DFT-r2SCAN run on Pt2B (platinum boride) (#58) finished: density of states within about 0.2 eV of the Fermi level = 0.206 states/eV per atom, Drude plasma energy (mean over directions) = 5.803 eV, resistivity times mean free path, ρλ (mean over directions) = 13.28 10⁻¹⁶ Ω m²
DFT-HSE06 run on indium(I) selenide (#164) finished: density of states within about 0.2 eV of the Fermi level = 0.263 states/eV per atom, mean Fermi velocity = 8.917 10⁵ m/s
DFT-r2SCAN run on ZrNiCu (I4mm), on the lattice of TiNiCu finished: lowest optical phonon at the zone centre (negative if imaginary) = 225.8 cm⁻¹
DFT-r2SCAN run on Ba2N2H (C2/c) (remark: without LO-TO splitting) finished: top optical phonon = 1309 cm-1
DFT-PBEsol run on LiCaN (lithium calcium nitride) (#131) finished: volume = 15.0 Å³/atom
r2SCAN+SOC run on CrB-type niobium monoboride (#63), under biaxial strain of +4.5% in the (010) plane, other dimensions fixed finished: density of states within about 0.2 eV of the Fermi level = 0.229 states/eV per atom, mean Fermi velocity = 5.386 10⁵ m/s, energy relative to the unstrained cell = 89.20 meV/atom, mean in-plane stress, positive in tension = 25.11 GPa
DFT-PBEsol run on V-Zn-Ga compound VZn3Ga3 (#166) finished: phonon-limited resistivity at 300 K = 13.8 μΩ cm
HSE06+BSE run on tantalum pentoxide (#65) finished: binding energy of the lowest direct exciton = 0.504 eV, refractive index at 589 nm with excitons = 2.374; vs observed: Ta2O5 (phase not stated): refractive index = 2.28 (at 400 nm)